DFT results

## single Fe atom on freestanding 1H-MoSe2 monolayer with two adjacent Se column vacancies (four Se atoms missing)
r2SCAN+rVV10 results
remark: this method missed its lab check
binding energy (at its deepest site, against the free atom, positive if bound): 4.40 eV
energy relative to the free atom (at the transition state for passing through): -3.85 eV
energy relative to bulk Fe (at its deepest site): 0.48 eV
energy relative to bulk Fe (at the transition state for passing through): 1.03 eV
energy relative to an adatom on the pristine sheet (at its deepest site): -2.73 eV
energy relative to an adatom on the pristine sheet (at the transition state for passing through): -2.18 eV

## single Ag atom on S-deficient freestanding monolayer 1T-SnS2, one S atom removed from the top surface
r2SCAN+rVV10 results
remark: this method missed its lab check
binding energy (at its deepest site, against the free atom, positive if bound): 2.30 eV
energy relative to the free atom (at the transition state for passing through): -0.95 eV
energy relative to bulk Ag (at its deepest site): 0.87 eV
energy relative to bulk Ag (at the transition state for passing through): 2.21 eV
energy relative to an adatom on the pristine sheet (at its deepest site): -0.59 eV
energy relative to an adatom on the pristine sheet (at the transition state for passing through): 0.75 eV

## lone rhodium atom on a free-standing one-layer 1H-MoS2 membrane with one missing S atom in the top face
RPBE on r2SCAN+rVV10 geometries results
remark: the same calculation in r2SCAN+rVV10 missed its lab check
binding energy (at its deepest site, against the free atom, positive if bound): 3.88 eV
energy relative to the free atom (at the transition state for passing through): 1.11 eV
energy relative to an adatom on the pristine sheet (at its deepest site): -1.53 eV
energy relative to an adatom on the pristine sheet (at the transition state for passing through): 3.46 eV

## one Na atom on suspended single-layer 1H-NbS2 with two vertically aligned S vacancies, one per face
RPBE on rev-vdW-DF2 geometries results
remark: the same calculation in r2SCAN+rVV10 missed its lab check; a lower state that displaces an atom of the sheet isn't counted
binding energy (at its deepest site, against the free atom, positive if bound): 2.49 eV
energy relative to an adatom on the pristine sheet (at its deepest site): 0.37 eV

## free-standing monolayer 1H-MoS2 with one Re_Mo substitutional defect and one adsorbed In atom
RPBE on r2SCAN+rVV10 geometries results
remark: the same calculation in r2SCAN+rVV10 missed its lab check
binding energy (at its deepest site, against the free atom, positive if bound): 1.06 eV
energy relative to the free atom (at the transition state for passing through): 5.20 eV
energy relative to an adatom on the pristine sheet (at its deepest site): -0.39 eV
energy relative to an adatom on the pristine sheet (at the transition state for passing through): 5.87 eV

## lone magnesium atom on a free-standing one-layer 1H-MoTe2 membrane with one missing Te atom in the top face
r2SCAN+rVV10 results
remark: this method missed its lab check
binding energy (at its deepest site, against the free atom, positive if bound): 2.35 eV
energy relative to the free atom (at the transition state for passing through): 0.75 eV
energy relative to bulk Mg (at its deepest site): -0.54 eV
energy relative to bulk Mg (at the transition state for passing through): 2.56 eV
energy relative to an adatom on the pristine sheet (at its deepest site): -2.01 eV
energy relative to an adatom on the pristine sheet (at the transition state for passing through): 1.10 eV

## one Pt atom on free-standing monolayer h-BN with a four-atom hole (one N and its three neighbours)
r2SCAN+rVV10 results
remark: this method missed its lab check
binding energy (at its deepest site, against the free atom, positive if bound): 7.81 eV
energy relative to bulk Pt (at its deepest site): -1.70 eV
energy relative to an adatom on the pristine sheet (at its deepest site): -6.10 eV

## single In atom on S-deficient freestanding monolayer 1T-ZrS2, one S atom removed from the top surface
RPBE on r2SCAN+rVV10 geometries results
remark: the same calculation in r2SCAN+rVV10 missed its lab check; a site away from the opening is lower
binding energy (at its deepest site, against the free atom, positive if bound): 1.68 eV
energy relative to an adatom on the pristine sheet (at its deepest site): 0.32 eV

## lone molybdenum atom on a free-standing one-layer GaSe membrane with one missing Se atom in the top face
RPBE on r2SCAN+rVV10 geometries results
remark: the same calculation in r2SCAN+rVV10 missed its lab check
binding energy (at its deepest site, against the free atom, positive if bound): 4.45 eV
energy relative to an adatom on the pristine sheet (at its deepest site): -4.14 eV

## one F atom on free-standing monolayer h-BN with a divacancy
RPBE-D3(0) on r2SCAN+rVV10 geometries results
remark: barely checked against measurements
binding energy (at its deepest site, against the free atom, positive if bound): 5.82 eV
energy relative to ½ F2 (at its deepest site): -4.84 eV
energy relative to an adatom on the pristine sheet (at its deepest site): -4.02 eV

## lone aluminum (Al) atom on free-standing pristine monolayer 1H-MoS2, lattice stretched 2% in both in-plane directions
RPBE on r2SCAN+rVV10 geometries results
remark: the same calculation in r2SCAN+rVV10 missed its lab check
binding energy (at its deepest site, against the free atom, positive if bound): 1.30 eV
energy relative to the free atom (at the transition state for passing through): 1.76 eV

## one Au atom on free-standing monolayer 1H-MoS2 with Nb in place of one Mo
RPBE on r2SCAN+rVV10 geometries results
remark: the same calculation in r2SCAN+rVV10 missed its lab check
binding energy (at its deepest site, against the free atom, positive if bound): 1.11 eV
energy relative to the free atom (at the transition state for passing through): 5.67 eV
energy relative to an adatom on the pristine sheet (at its deepest site): -0.78 eV
energy relative to an adatom on the pristine sheet (at the transition state for passing through): 6.00 eV

## Bi adatom on free-standing 1L 1H-WS2 with one V_W point defect
HSE06+rVV10 on r2SCAN+rVV10 geometries results
remark: the same calculation in r2SCAN+rVV10 missed its lab check
binding energy (at its deepest site, against the free atom, positive if bound): 3.88 eV
energy relative to the free atom (at the transition state for passing through): -1.46 eV
energy relative to an adatom on the pristine sheet (at its deepest site): -3.56 eV
energy relative to an adatom on the pristine sheet (at the transition state for passing through): -1.14 eV

## lone Li atom on a substrate-free pristine 1T-PtS2 single layer
rev-vdW-DF2 on r2SCAN+rVV10 geometries results
remark: the same calculation in r2SCAN+rVV10 missed its lab check
binding energy (at its deepest site, against the free atom, positive if bound): 2.11 eV
energy relative to the free atom (at the transition state for passing through): 0.42 eV

## silver (Fm-3m), substitutional In-Zn pair (both on Ag sites), cell with 108 lattice sites, actual separation 4.13 Å, nominal site separation 4.11 Å, 4 mutual host neighbours
RPBE on rescaled r2SCAN geometries results
remark: the same calculation in r2SCAN missed its lab check on indium's pairs in Cu and Ag
binding energy (positive if they attract): 0.000 eV

## one Bi atom on suspended single-layer 1H-MoS2 with a pair of neighbouring V_S in the upper face
HSE06+rVV10 on r2SCAN+rVV10 geometries results
remark: the same calculation in r2SCAN+rVV10 missed its lab check
binding energy (at its deepest site, against the free atom, positive if bound): 3.51 eV
energy relative to the free atom (at the transition state for passing through): 3.22 eV
energy relative to an adatom on the pristine sheet (at its deepest site): -3.14 eV
energy relative to an adatom on the pristine sheet (at the transition state for passing through): 3.59 eV

## one Li atom on suspended single-layer 1H-WS2 with a vacancy cluster of one W plus three nearest-neighbour S atoms, cut from the top face
r2SCAN+rVV10 results
remark: this method missed its lab check
binding energy (at its deepest site, against the free atom, positive if bound): 2.74 eV
energy relative to the free atom (at the transition state for passing through): -2.40 eV
energy relative to bulk Li (at its deepest site): -1.12 eV
energy relative to bulk Li (at the transition state for passing through): -0.78 eV
energy relative to an adatom on the pristine sheet (at its deepest site): -1.29 eV
energy relative to an adatom on the pristine sheet (at the transition state for passing through): -0.95 eV

## one Pb atom on free-standing pristine monolayer 1H-MoTe2
RPBE on r2SCAN+rVV10 geometries results
remark: the same calculation in r2SCAN+rVV10 missed its lab check
binding energy (at its deepest site, against the free atom, positive if bound): 0.66 eV
energy relative to the free atom (at the transition state for passing through): 3.39 eV

## one Ir atom on free-standing graphene with a divacancy whose 4 rim atoms are replaced by O
RPBE on r2SCAN+rVV10 geometries results
remark: the same calculation in r2SCAN+rVV10 missed its lab check; a lower state that displaces an atom of the sheet isn't counted
binding energy (at its deepest site, against the free atom, positive if bound): 1.95 eV
energy relative to an adatom on the pristine sheet (at its deepest site): -1.30 eV

## lone antimony atom on a free-standing one-layer 1H-WSe2 membrane with one missing Se atom in the top face
rev-vdW-DF2 on r2SCAN+rVV10 geometries results
remark: the same calculation in r2SCAN+rVV10 missed its lab check
binding energy (at its deepest site, against the free atom, positive if bound): 3.36 eV
energy relative to the free atom (at the transition state for passing through): 2.91 eV
energy relative to an adatom on the pristine sheet (at its deepest site): -3.07 eV
energy relative to an adatom on the pristine sheet (at the transition state for passing through): 3.21 eV

## single titanium adatom on suspended monolayer NbS2 (1H polytype) without defects
rev-vdW-DF2 results
remark: the same calculation in r2SCAN+rVV10 missed its lab check
binding energy (at its deepest site, against the free atom, positive if bound): 7.05 eV
energy relative to the free atom (at the transition state for passing through): -3.84 eV
energy relative to bulk Ti (at its deepest site): -1.67 eV
energy relative to bulk Ti (at the transition state for passing through): 1.54 eV

## Sn adatom on freestanding O-doped divacancy graphene with 4 O atoms substituted at the vacancy edge
HSE06+rVV10 on r2SCAN+rVV10 geometries results
remark: the same calculation in r2SCAN+rVV10 missed its lab check
binding energy (at its deepest site, against the free atom, positive if bound): 1.03 eV
energy relative to the free atom (at the transition state for passing through): 0.89 eV
energy relative to an adatom on the pristine sheet (at its deepest site): -0.58 eV
energy relative to an adatom on the pristine sheet (at the transition state for passing through): 1.35 eV

## copper dialuminide (I4/mcm), Ti_Al + O_i defect complex, θ phase structure, 96-site supercell, 3.96 Å apart, sharing no host neighbours, O beside 4 Al
PBEsol on rescaled r2SCAN geometries results
remark: not checked against measurements; the interaction reaches far, so further shells and periodic images may matter
binding energy (positive if they attract): -0.153 eV

## one Ga adatom on free-standing monolayer 1H-MoS2 with a 21.8° pentagon-heptagon tilt boundary containing Mo-Mo bonds
r2SCAN+rVV10 results
remark: this method missed its lab check
binding energy (at its deepest site, against the free atom, positive if bound): 2.86 eV
energy relative to the free atom (at the transition state for passing through): -2.47 eV
energy relative to bulk Ga (at its deepest site): 0.17 eV
energy relative to bulk Ga (at the transition state for passing through): 0.57 eV
energy relative to an adatom on the pristine sheet (at its deepest site): -1.45 eV
energy relative to an adatom on the pristine sheet (at the transition state for passing through): -1.05 eV

## single Hf atom on S-deficient freestanding monolayer 1T-SnS2, one S atom removed from the top surface
RPBE on r2SCAN+rVV10 geometries results
remark: the same calculation in r2SCAN+rVV10 missed its lab check; a lower state that displaces an atom of the sheet isn't counted
binding energy (at its deepest site, against the free atom, positive if bound): 8.82 eV
energy relative to an adatom on the pristine sheet (at its deepest site): -2.82 eV

## aluminum (Fm-3m), pair of nitrogen interstitials, 2.84 Å pair in a 108-site cell, 4 Al in the first shell of each N, 1 host atom common to both
r²SCAN results
remark: not checked against measurements; the interaction reaches far, so further shells and periodic images may matter
binding energy (positive if they attract): 0.367 eV

## one Mo atom on suspended single-layer 1H-MoSe2 with two vertically aligned Se vacancies, one per face
r2SCAN+rVV10 results
remark: this method missed its lab check
binding energy (at its deepest site, against the free atom, positive if bound): 3.83 eV
energy relative to the free atom (at the transition state for passing through): -2.16 eV
energy relative to bulk Mo (at its deepest site): 2.16 eV
energy relative to bulk Mo (at the transition state for passing through): 3.83 eV
energy relative to an adatom on the pristine sheet (at its deepest site): -2.86 eV
energy relative to an adatom on the pristine sheet (at the transition state for passing through): -1.19 eV

## one Nb atom on free-standing monolayer 1H-MoS2 with two neighbouring S vacancies in the upper face
r2SCAN+rVV10 results
remark: this method missed its lab check
binding energy (at its deepest site, against the free atom, positive if bound): 6.16 eV
energy relative to the free atom (at the transition state for passing through): -2.46 eV
energy relative to bulk Nb (at its deepest site): 0.61 eV
energy relative to bulk Nb (at the transition state for passing through): 4.30 eV
energy relative to an adatom on the pristine sheet (at its deepest site): -3.50 eV
energy relative to an adatom on the pristine sheet (at the transition state for passing through): 0.20 eV

## one Nb atom on suspended single-layer h-BN with a double vacancy
r2SCAN+rVV10 results
remark: this method missed its lab check
binding energy (at its deepest site, against the free atom, positive if bound): 9.10 eV
energy relative to the free atom (at the transition state for passing through): -8.03 eV
energy relative to bulk Nb (at its deepest site): -2.33 eV
energy relative to bulk Nb (at the transition state for passing through): -1.26 eV
energy relative to an adatom on the pristine sheet (at its deepest site): -8.17 eV
energy relative to an adatom on the pristine sheet (at the transition state for passing through): -7.10 eV

## Fe single atom on a free-standing 1H-WS2 monolayer with a single O-for-S substitution in the top S layer
r2SCAN+rVV10 results
remark: this method missed its lab check
binding energy (at its deepest site, against the free atom, positive if bound): 1.67 eV
energy relative to the free atom (at the transition state for passing through): 1.63 eV
energy relative to bulk Fe (at its deepest site): 3.22 eV
energy relative to bulk Fe (at the transition state for passing through): 6.51 eV
energy relative to an adatom on the pristine sheet (at its deepest site): -0.02 eV
energy relative to an adatom on the pristine sheet (at the transition state for passing through): 3.28 eV

## Ir on free-standing 1L h-BN with a V_B under +6% biaxial strain (tensile)
HSE06+rVV10 on r2SCAN+rVV10 geometries results
remark: the same calculation in r2SCAN+rVV10 missed its lab check
binding energy (at its deepest site, against the free atom, positive if bound): 9.60 eV
energy relative to the free atom (at the transition state for passing through): -8.79 eV
energy relative to an adatom on the pristine sheet (at its deepest site): -8.14 eV
energy relative to an adatom on the pristine sheet (at the transition state for passing through): -7.32 eV

## Cu adatom on free-standing graphene with a divacancy
rev-vdW-DF2 on r2SCAN+rVV10 geometries results
remark: the same calculation in r2SCAN+rVV10 missed its lab check
binding energy (at its deepest site, against the free atom, positive if bound): 4.73 eV
energy relative to an adatom on the pristine sheet (at its deepest site): -4.35 eV